{"formula": "GeBrF", "sg": "Pnma, #62", "xc": "r2SCAN meta-GGA", "ΔEf [eV per atom]": -1.33}